First-principles data

formula	system	theory	shortest nonbonded H···Se distance between adsorbate H and surface Se [angstrom]	largest Hf-C bond length change upon adsorption [angstrom]	largest Hf-N bond length change upon adsorption [angstrom]
HfCp(NMe2)3 adsorbed on a free monolayer of WSe2	associative (non-dissociative) adsorption at 0.66 nm⁻²	r2SCAN+rVV10	2.85	-0.054	0.025